Within PBEsol on HSE06 geometries, the Cuᵢ–Si_{Hf} pair in monoclinic hafnium(IV) oxide in P2₁/c (charge 0, spin 1/2, about C1 symmetry, nucleus: O with 3 Hf at 2.04 to 2.21 Å and 1 Cu at 2.22 Å, 2.22 Å from the atom with the most spin) is found to have an isotropic hyperfine parameter a for ¹⁷O of -28.1 MHz, an A_dip(¹⁷O) (A∥ = A_iso + 2A_dip) of -4.37 MHz, an eQV_zz/h at the ¹⁷O nucleus of -0.69 MHz and a Voronoi atomic spin population ρ of 0.033 electrons. the thermal ALD cycle TiI₄ → purge → SiH₄ → purge → H₂ → purge for Ti₅Si₃ on the Si/Ti-terminated (0001) surface of Ti₅Si₃ (doses: 10 Pa for 2 s then 100 Pa for 10 s then 100 Pa for 10 s, with 5 s purges) was studied in a mean-field microkinetic model on RPBE//rev-vdW-DF2 (worse than guessing on published processes) (remark: this model missed its lab check; no growth of Ti5Si3; that may be false, as this functional puts deposition too far uphill), where its net growth per cycle of silicon at a deposition temperature of 100 °C equals 0.00 atoms/nm², its net growth per cycle of titanium at a deposition temperature of 100 °C equals 0.00 atoms/nm², its net growth per cycle of silicon at a deposition temperature of 300 °C equals 0.019 atoms/nm² and its net growth per cycle of titanium at a deposition temperature of 300 °C equals 0.0097 atoms/nm². The Zn_{Al}–Ge_{Al} pair in wurtzite aluminium nitride (charge -1, spin 1/2, about C1 symmetry, nucleus: Al with 4 N at 1.89 to 1.90 Å, 5.22 Å from the atom with the most spin) was studied in DD-PBE0 on HSE06 geometries (remark: this charge is never the stable one), where its quadrupole coupling constant CQ(²⁷Al) equals 2.01 MHz and its Voronoi atomic spin population ρ equals 0.004 electrons. N_O point defect close to the interface of amorphous HfO₂ on amorphous InGaZn₄O₇ (layer: amorphous HfO₂, distance from interface 2: 0.7 Å, bonded atoms: 3 Hf) was studied in HSE06 (remark: one site in one model; the defect moves or rebonds away from this site; includes a wider rearrangement of the stack; not converged with the cell's size; its depth differs with its charge; this method missed its lab check; includes rebonding), where its ε_vert(+5→+4) − E_VBM(a-InGaZn₄O₇) equals 3.18 eV, its ε_vert(+4→+5) − E_VBM(a-InGaZn₄O₇) equals 0.46 eV and its ΔQ between the relaxed geometries of charge states +5 and +4 equals 9.1 amu^½ Å. The removal of one surface atom as SiBr4(g) on Br adsorbed on clean Si(111)-2×2 (adatom and rest-atom structure), 5.2 atoms/nm² (1.53 nm² supercell) was studied in RPBE//r²SCAN+rVV10 (remark: not checked against measurements; a rebuilt layer, which a real surface needn't reach; an upper bound), where its energy cost of removal at the easiest site found, with any ligands abstracted from the surface equals 4.26 eV. Within r²SCAN+rVV10, Ge(111), with one Cl on each top Ge atom, after adsorbing 1.6 Cl per nm² (1.25 nm² cell) (remark: a rebuilt layer, which a real surface needn't reach; from a provisional projection) is found to have a ⟨ICOHP⟩ of Cl–Ge bonds, added Cl bound to 1 Ge of -6.05 eV and a mean Cl-Ge bond order (ICOBI) for added Cl bonded to 1 Ge of 0.81. Within r²SCAN, the Ca_{Al}–C_{Al} pair in α-aluminum(III) oxide (C1-symmetric defect with net charge -3) is found to have a length of the shortest C–O bond at the defect center of 1.409 angstrom and a total spin magnetic moment of 1 μ_B. one HF molecule on free-standing monolayer 1H-MoS2 with a vacancy of one Mo and three of its S neighbours (cut from the upper face) was studied in rev-vdW-DF2 on r²SCAN+rVV10 geometries (remark: r2SCAN+rVV10 missed its lab check on the few such cases measured; the defect has reconstructed, with an atom moved to another site; the molecule can also react with the sheet), where its E_ads in the upper-side physisorption well (negative = bound) equals -0.159 eV. Within harmonic transition-state theory on RPBE//rev-vdW-DF2, the reaction Ru(tmm)(CO)3* → Ru(CO)3* + tmm* on Ru(10-15) precovered with 8.9 CO per nm² (1.69 nm² cell, tmm: trimethylenemethane) (remark: an adsorbed state may be short-lived; the saddle has no imaginary mode on a rigid slab; may be too fast, as any rise to the separated fragments isn't counted; the reactant is unbound in this method, so this means little) is found to have a log10(kf/s⁻¹) at 200 °C of 7.0, a log10(kf/s⁻¹) at 300 °C of 8.2 and a log10(kf/s⁻¹) at 400 °C of 8.9. Within r²SCAN, the Hᵢ–C_{N} pair in β-trisilicon tetranitride (N sublattice position coordinated by 3 Si atoms, mean separation 1.73 Å, total spin magnetization 0 μB (charge state +2), 1 μB (charge state +1), metastable state of the +1 defect) (remark: one charge is never the lowest (negative U); the pair isn't bound at some charges; one charge would lose its carrier to a band; such energies were too low in their lab check) is found to have a classical (Franck-Condon) emission energy for radiative electron capture at charge +2 of 2.16 eV and a vertical absorption energy for exciting a valence band electron to the defect at charge +2 of 2.83 eV. SrF2 in Fm-3m (fluorite-type structure, in tension along [100], other stresses relaxed) was studied in r²SCAN (remark: past the first instability in r2SCAN), where its lateral strain normal to both the tensile axis and [010] at 17.5% elongation equals -3.5 %, its lateral strain normal to both the tensile axis and [010] at 20% elongation equals -3.8 %, its lateral strain normal to both the tensile axis and [010] at 22.5% elongation equals -4.0 %, its lateral strain normal to both the tensile axis and [010] at 25% elongation equals -4.0 %, its lateral strain normal to both the tensile axis and [010] at 27.5% elongation equals -4.1 % and its lateral strain normal to both the tensile axis and [010] at 30% elongation equals -4.1 %. Within PBEsol, a perovskite BaZrO₃ supercell of 8 formula units with 2 Ba replaced by Nd and another 1 Ba removed (lowest-energy supercell configuration found, free of stress, orthorhombic Pmm2, pseudocubic cell edges a ≤ b ≤ c) (remark: not checked against measurements; includes local shifts around the defects) is found to have an average polar shift of Zr in the a direction of 0.076 angstrom, an average b-axis polar displacement of zirconium atoms of 0.000 angstrom and an avg. Zr polar shift ∥ c of 0.000 angstrom. Within binary-encounter-Bethe (BEB) theory on G0W0 levels//ωB97X-D3(BJ), gaseous MoCp(OH)2 (name: (cyclopentadienyl)dihydroxomolybdenum) (remark: not checked against measurements; a ground state's spin is unsure) is found to have an electron-impact TICS at 50 eV of 21.6 Å², an electron-impact TICS at 70 eV of 22.8 Å², an electron-impact TICS at 100 eV of 22.2 Å², an electron-impact TICS at 200 eV of 17.8 Å², an electron-impact TICS at 500 eV of 10.6 Å² and an electron-impact TICS at 1000 eV of 6.43 Å². Within RPBE on rescaled r²SCAN geometries, the Ti-N pair (Ti on Al's site and interstitial N) in CuAl2 in I4/mcm (θ phase structure, 96-site supercell, 1.92 Å apart, sharing 1 host neighbour, N beside 3 Al) (remark: not checked against measurements; may not be converged with the k-mesh) is found to have a binding energy (positive for attraction) of 0.093 eV. Within r²SCAN, the O-S pair (O off-centre on a vacant Ir site and S off-centre on a vacant Ir site) in Ir (iridium) in Fm3̄m (supercell of 108 sites, O and S 2.11 Å apart on sites 2.72 Å apart, no host atom adjacent to both, 2 Ir around O, 4 Ir around S) (remark: this method missed its lab check on indium's pairs in Cu and Ag; may include binding to the vacancies beside the guests) is found to have a binding energy (positive for attraction) of 0.900 eV. F_O in amorphous Ga-Zn oxide (Ga:Zn = 1:1) was studied in HSE06 (remark: a learned potential made the glass; not checked against measurements), where its standard deviation over sites of the Fermi level, counted upwards from the conduction band minimum, at which the ion takes two electrons and parts into a neutral O vacancy and a distant ion (charge +1) equals 0.27 eV. Within rev-vdW-DF2, the reaction Ti(N(CH3)2)3(Cp)* → Ti(N(CH3)2)2(Cp)* + N(CH3)2* on Si-terminated C54-TiSi2(111) precovered with 7.7 CH3 per nm² (1.82 nm² cell) (remark: this method missed its lab check on clean surfaces' barriers; the surface itself rearranges; an adsorbed state may be short-lived; the barrier may be too high, as the path starts above the reactants' lowest state; the layer rearranges into a higher form than its reference, and a lower one may exist) is found to have an activation energy from the adsorbed reactant of 2.18 eV. Within PBEsol (partly with r²SCAN force constants) + T-matrix and Boltzmann transport, a P_{Be} center in wurtzite beryllium monoxide (charge state +1, free-carrier scattering neglected, defect concentration 1 × 10²⁰ cm⁻³) (remark: the same calculation in r2SCAN missed its lab check on dopants that give free carriers; from a small supercell, whose images affect the defect strongly; rough, as an atom is too loosely held to be harmonic) is found to have an average defect scattering rate of 3 THz phonons from mass contrast alone of 0.38 ns⁻¹, an average defect scattering rate of 4 THz phonons from mass contrast alone of 1.4 ns⁻¹, an average defect scattering rate of 6 THz phonons from mass contrast alone of 14 ns⁻¹, an average defect scattering rate of 8 THz phonons from mass contrast alone of 94 ns⁻¹, an average defect scattering rate of 12 THz phonons from mass contrast alone of 52 ns⁻¹ and an average defect scattering rate of 16 THz phonons from mass contrast alone of 79 ns⁻¹. Within harmonic transition-state theory on r²SCAN+rVV10//rev-vdW-DF2, SiH₃N(CH₃)₂* → SiH₂N(CH₃)₂* + H*, Ni/Si-terminated NiSi(111), 1.9 acac nm⁻² precoverage (1.54 nm² cell, acac: acetylacetonate) (remark: the same calculation in rev-vdW-DF2 missed its lab check on clean surfaces' barriers; the saddle has no imaginary mode on a rigid slab; may be too fast, as any rise to the separated fragments isn't counted) is found to have a log10 of the reactive uptake coefficient at 300 °C, excluding site blocking by the layer of -2.1. Within LAK on r²SCAN geometries, a Ga atom (with a share of the trapped electrons; neighbours O at 1.93, 1.95 and 1.97 Å; nearest metal Zn at 2.60 Å; 1.29 Å from the defect) at an O vacancy (charge 0; the missing O was bonded to 2 Ga and 1 Zn; nearest metals Ga at 1.3 Å, Zn at 1.8 Å, Ga at 2.4 Å, Ga at 2.9 Å and Zn at 3.5 Å) in amorphous ternary oxide containing gallium and zinc in a mole ratio of 5 to 1 (remark: such values missed their lab check; a learned potential made the glass) is found to have a ⁷¹Ga QCC (C_Q) of -30.5 MHz and an EFG asymmetry parameter η of 0.17. Within transition-state theory with Eckart tunneling on PW6B95-D3(BJ)//ωB97X-D3(BJ), the gas-phase metathesis reaction between Hf(N(CH₃)₂)4 and SiCl₄ yielding Hf(N(CH₃)₂)3Cl plus SiCl₃N(CH₃)₂ (remark: not checked against measurements; a far lower saddle may exist; overstated, as the saddle lies below the reactants) is found to have a log10(k∞/cm³ molecule⁻¹ s⁻¹) at 100 °C of -9.8, a log10(k∞/cm³ molecule⁻¹ s⁻¹) at 200 °C of -11.0, a log10(k∞/cm³ molecule⁻¹ s⁻¹) at 300 °C of -12.0 and a log10(k∞/cm³ molecule⁻¹ s⁻¹) at 400 °C of -12.6. gaseous SF5Cl (name: chloropentafluorosulfur) was studied in binary-encounter-Bethe (BEB) theory on G0W0 levels//ωB97X-D3(BJ) (remark: not checked against measurements), where its electron energy at the ionization cross section maximum equals 107 eV. interstitial O in amorphous In-Ga-Zn oxide (In:Ga:Zn = 1:2:1) (at a site where it rests at charge 0 as a peroxide ion, with O bonded to Ga at 1.93 Å, Zn at 1.99 Å, and O bonded to Ga at 1.84 Å) was studied in DD-PBE0 (remark: a learned potential made the glass; not checked against measurements, and a related check on crystals missed; a single hole may be bound too weakly; one site in one model), where its charge-state transition level (0/-1) under the CBM equals 1.25 eV, its charge-state transition level (-1/-2) under the CBM equals 1.98 eV, its charge-state transition level (0/-1) referenced to the VBM equals 2.69 eV and its charge-state transition level (-1/-2) referenced to the VBM equals 1.95 eV. SiH2Cl2 adsorbed on Si-terminated MnP-type RhSi(011) (axes b < a < c) precovered with 4.4 CH2CHCH2 per nm² (supercell area of 1.58 nm²) was studied in RPBE//rev-vdW-DF2 (remark: the same calculation in rev-vdW-DF2 missed its lab check on clean surfaces), where its E_ads (negative if bound) equals 0.17 eV. An H atom (neighbours In at 1.96 Å (which has 5 O), In at 2.00 Å (5 O); nearest O at 2.73 and 2.89 Å) at an O vacancy with one H 4.4 Å away (charge -1; as H on metal; the missing O was bonded to 3 In; the metals nearest to the vacant site are In at 1.5 Å, In at 2.2 Å, Ga at 2.5 Å, In at 2.7 Å and In at 3.5 Å) in amorphous InGaZnO_x (In/Ga/Zn molar ratio 3/1/2) was studied in r²SCAN (remark: such values missed their lab check, which had only other elements; a learned potential made the glass; it may ionize in a larger cell; metals trap two of the electrons, and in HSE06 such forms are almost never as stable as charge +1; includes a lasting rearrangement of the glass), where its quadrupolar coupling C_Q(²H) equals 0.052 MHz and its EFG asymmetry parameter η equals 0.12. Within r²SCAN ΔSCF, the Kᵢ–Sn_{Si} pair in quartz (silicon(IV) oxide) in P3₂21 (charge +1, atom: O with 1 Si at 1.62 Å, 1 Sn at 1.94 Å and 1 K at 2.85 Å, 1.9 Å from the defect) (remark: such values missed their lab check) is found to have a ΔBE(O 1s) vs. defect-free bulk of 0.31 eV, an initial-state term of ΔEB(O 1s) (defective minus perfect crystal) of 0.92 eV and a screening contribution to the O 1s binding-energy shift with respect to the pristine crystal of -0.61 eV. The Zn_{Ga}–B_{Ga} pair in wurtzite gallium mononitride (charge 0, spin 1/2, about C1 symmetry, nucleus: N with 3 Ga at 1.93 to 1.94 Å, with the most spin) was studied in r²SCAN on HSE06 geometries, where its e²Qq/h (¹⁴N) equals 4.08 MHz and its Voronoi atomic spin population ρ equals 0.779 electrons. Within r²SCAN+rVV10, the band of the C-H stretch of CH3 bonded to N (the higher in wavenumber of 2 such; 2 modes per cell) at the reacting site before the step NMe2* → MeN=CH2* + H* (earlier: NMe2 is adsorbed alone) on adsorbate-free Mo(110) (1.1 nm² surface cell) (remark: such values missed their lab check in r2SCAN+rVV10) is found to have a lowest harmonic normal-mode frequency within the band of 2976 cm-1 and an ω_harm (highest mode of the band) of 2980 cm-1. Within r²SCAN molecular dynamics, the recoil ejection of O from the surface of fluorinated anatase TiO2(101), with 5.2 terminal F and 5.2 bridging F per nm² (11.64 eV primary knock-on atom O, 1.99 Å deeper than the outermost atom, 3 O–Ti bonds to the slab, directed along the normal toward vacuum, 1.16 nm² cell, 0 K, one simulation) is found to have a ΔE_pot(t = 4.6 fs) of 0.90 eV, a ΔE_pot(t = 9.59 fs) of 3.52 eV, a ΔE_pot(t = 14.62 fs) of 6.32 eV, a ΔE_pot(t = 22.68 fs) of 7.54 eV, a ΔE_pot(t = 32.88 fs) of 8.39 eV and a ΔE_pot(t = 43.87 fs) of 9.23 eV. the third transition state in the aqueous cleavage of the Si-N bond of Si(NHSiH3)2(NH2)-NHSiH3 (a cluster model of silicon nitride) by HF with H3PO4 (3 further explicit waters, etchant at 1 mol/L, its parts already together, associative path; at this point: Si-N breaks) was studied in B3LYP-D4/C-PCM, where its internuclear distance of the scissile Si–N bond to the leaving group equals 2.607 angstrom and its imaginary-mode frequency νi (magnitude) equals 94 cm-1. Within rev-vdW-DF2, WBr₅ adsorbed on the Si-terminated (112) surface of tetragonal WSi₂ precovered with Si at 14.5 nm⁻² (supercell area of 1.24 nm²) (remark: it may split as it lands; the search may have missed a lower arrangement of the layer) is found to have a net QTAIM charge on the adsorbate of -1.19 e, a ΔΦ_ads of 0.60 eV and an ω_max of the adsorbate (harmonic) of 221 cm-1. the transition state of the gas-phase protolysis Rh(EtCp)(CO)2 + PH3 → Rh(PH2)(CO)2 + EtCpH (singlet path; EtCpH: 1-ethylcyclopentadiene) was studied in ωB97X-D3(BJ), where its distance between the Rh and C atoms of the bond being broken equals 2.31 angstrom, its Mayer bond order for the Rh-C bond being cleaved equals 0.59, its distance between the H and P atoms of the bond being broken equals 1.70 angstrom, its Mayer bond order for the H-P bond being cleaved equals 0.48, its length of the forming Rh–P bond equals 2.31 angstrom and its Mayer bond order of the forming Rh-P bond equals 0.75.